Cd at an interstitial site (Cd$_{\mathrm{i}}$) in silicon (+1 charge state, S = 1/2, nearly tetrahedral (Td) symmetry) was studied in HSE06 (remark: this charge is never the stable one; probably depends on the cell's size), where its net spin on all the Cd atoms equals 0.15 electrons and its net spin on all the Si atoms equals 0.85 electrons.